Simulation summary

We ran SevenNet-0 (machine-learned potential) on LaCoZn intermetallic (space group P-62m) (remark: without LO-TO splitting) and found that its highest zone-center phonon frequency is 194 cm-1.

We ran EAM (force field) on FePt4Ni2Pd intermetallic (space group Pm) (remark: without LO-TO splitting) and found that its highest zone-center phonon frequency is 251 cm-1.

When Ti2NbVSi4 (titanium niobium vanadium silicide) (space group Pmmm) is calculated with PET-OMat-S (machine-learned potential) (remark: without LO-TO splitting), the highest zone-center phonon frequency is 407 cm-1.

When NaCuBrI (space group P3m1) (on the lattice of AgCuBrI) is calculated with PET-OMat-S (machine-learned potential) (remark: without LO-TO splitting), the highest zone-center phonon frequency is 204 cm-1.